BaMgZn (#14) was studied in r2SCAN meta-GGA, where its imaginary part of the dielectric constant due to interband transitions at 3 eV equals 6.4 and its imaginary part of the dielectric constant due to interband transitions at 5 eV equals 2.9. Within r²SCAN+rVV10, tungsten(VI) oxytetrachloride (WOCl4) (#79) is found to have a mn* parallel to the (001) plane of 2.1 m₀ and an electron effective mass along [001] of 9.9 m₀. Within r²SCAN+rVV10, La3BiS6 (R-3) is found to have a number of electrons in occupied 5d states per La atom of 1.7, a number of electrons in occupied 4f states per La atom of 0.2, a lanthanum 4f band centre (filled states only, valence band top at zero) of -1.35 eV, a number of electrons in occupied 6s states per Bi atom of 2.0, a bismuth 6s band centre (filled states only, valence band top at zero) of -9.58 eV and a number of electrons in occupied 6p states per Bi atom of 2.1. Pd3Te4 (#166) was studied in r²SCAN+rVV10, where its C11 equals 123 GPa, its C12 equals 62.5 GPa, its C13 equals 43.4 GPa, its C33 equals 72.4 GPa, its C44 equals 27.3 GPa and its C14 equals 13.6 GPa.